Computed values

crystal & symmetry & case & method & remark & result \\
\hline
pristine Mo(110) & - & band of the scissor of CH2 bonded to C and three Mo (one mode per cell) at the reacting site before the step Et* → CH2=CH2* + H* (earlier: Et is adsorbed alone), slab model with a cell area of 1.1 nm² & rev-vdW-DF2 & such values missed their lab check in r2SCAN+rVV10 & ν̃_harm 1272 1/cm \\
hydroxylated m-HfO$_{2}$($\bar{1}$11) surface (OH coverage: 2.3 nm⁻² terminal, 2.3 nm⁻² bridging) & - & band of the O-H stretch of OH bonded to Al and Hf (one mode per cell) at the reacting site after the step O-H* + AlMe3 → O-AlMe2* + CH4, slab model with a cell area of 1.3 nm² & rev-vdW-DF2 & such values missed their lab check in r2SCAN+rVV10; the product may have lower forms & ν̃_harm 3618 1/cm \\
hydroxylated (0001) surface of α-Al$_{2}$O$_{3}$ at a bridging OH coverage of 15.3 nm⁻² & - & band of the antisymmetric C-H stretch of CH3 bonded to Si (4 modes per cell) at the reacting site before the step O-H* + O-SiMe2(NMe2)* → (O)2SiMe2* + HNMe2 (earlier: SiMe2(NMe2)2 binds at O-H and loses NMe2 as HNMe2), slab model with a cell area of 1.4 nm² & r²SCAN+rVV10 & such values missed their lab check in r2SCAN+rVV10 & intensity-weighted ⟨ν̃_harm⟩ 3083 1/cm; Morse-estimated fundamental ν$_{01}$ 2955 1/cm; harmonic wavenumber after deuteration (H → D) 2280 1/cm \\
siloxane-terminated α-quartz SiO$_{2}$(0001) & - & band of the symmetric N-C stretch of CH3 bonded to N (mixed with the rock of CH3 bonded to N; Si-N stretch of N bonded to two C and Si; one mode per cell) at the reacting site after the step SiMe3(NMe2) → SiMe3* + NMe2*, slab model with a cell area of 1.4 nm² & r²SCAN+rVV10 & such values missed their lab check in r2SCAN+rVV10; the product may have lower forms & ν̃_harm 1020 1/cm; harmonic wavenumber after deuteration (H → D) 853 1/cm \\
Ge(100)-(2×1):H with one H bonded to each Ge of every dimer & - & gain peak (mostly the symmetric C-H stretch of CH3 bonded to N) in the infrared difference spectrum (after less before, reacting groups only, field normal to the surface, 20 cm-1 line width) of the step Ge-H* + Hf(NEtMe)4 → Ge-Hf(NEtMe)3* + HNEtMe, slab model with a cell area of 1.3 nm² & r²SCAN+rVV10 & the product may have lower forms & ν̃_harm 2904 1/cm \\
wurtzite ZnO & P63mc & Ga on Zn's site next to N on O's site, charge 0, Cs symmetry, local vibrational mode: the 3rd highest of 4, mainly a stretch of Zn-N & HSE06 at r²SCAN's lattice & its lab check passed, but had no case like this; may lie within the host's longitudinal optical band & ν$_{harm}$ 610 1/cm \\
zinc-blende gallium monoarsenide & F$\bar{4}$3m & complex formed by As-site O and Ga-site Si, charge 0, Cs symmetry, local vibrational mode: the 3rd highest of 4 & r2SCAN & - & ν$_{harm}$ 370 1/cm; harmonic wavenumber for a supercell of 64 lattice sites with single-k-point sampling 370 1/cm; harmonic vibrational frequency with silicon-30 substituted for the defect's silicon-28 atom 363 1/cm; harmonic frequency ω with the defect oxygen atom labeled as ¹⁸O instead of ¹⁶O 364 1/cm \\
H-covered Si(001)-2×1 & - & band of the bend of SnH bonded to three Si (2 modes per cell) at the reacting site before the step H* + H* → H2(g) (at neighbouring atoms of two dimers in one row (Si-H and Sn-H)), 2.4 nm² cell & r²SCAN+rVV10 & - & intensity-weighted ⟨ν̃_harm⟩ 455 1/cm; harmonic wavenumber after deuteration (H → D) 325 1/cm \\